According to r2SCAN+SOC, the (001) facet of α-polonium (9.9 Å thick layer) (remark: doubtful) has a work function of 4.1 eV.
According to r²SCAN, As substituting for Se (site 2 of 2) in Pb7S4Se3 (C2/m) (1 in 9) has a substitution energy of 1.9 eV.
At the r2SCAN+SOC level, a substitutional copper impurity at the rhodium site (Cu(Rh)) in Co1 Rh4 V4 (I4/mmm) (1 out of 12) shows a density of states within about 0.4 eV of the Fermi level of 1.037 states/eV per atom.
According to r2SCAN+rVV10, a substitutional niobium impurity at the selenium site (NbSe) (site 2 of 2) in epsilon-indium(II) selenide (P-6m2) (1 out of 16) has a lattice constant a of 4.034 Å, a lattice constant c of 16.20 Å, a mean distance from the doped site to its 3 nearest neighbours of 2.700 Å and a change in volume per atom of -3.063 %.
Measurements on bulk Ca3N2 (α, anti-bixbyite, Ia-3) find a band gap of 1.55 eV. At the HSE06 level, the (11-20) facet of Ca₃N₂ (tricalcium dinitride) (P-3m1) (11.5 Å thick layer) shows a computed band gap of 1.4 eV.
At the LDA level, a neutral aluminum-on-silicon antisite defect (AlSi) in Al1 Na1 Si1 (P4/nmm) (24-atom supercell, referenced to the pure elements) (remark: doubtful: it includes the strain energy of another functional's geometry) shows a defect formation energy of 0.7 eV.
At the r2SCAN+SOC level, the (111) surface of Hf6Zr2N (Fm-3m) (15.4 Å film) shows a work function of 4.5 eV.
According to PBEsol, Ge4 Ni1 Pd5 Pt2 Si4 (I4mm) has a volume of 14 Å³/atom.